Calculated properties

compound & space group & functional & remark & result \\
\hline
Be$_5$Pd & F-43m, cubic & DFT-LDA & - & density of electronic states g(E) within roughly 0.2 eV on either side of the Fermi level 0.134 states/eV per atom \\
MgTiIrGa & F-43m & TM & doubtful & effective mass of electrons 1.02 m0 \\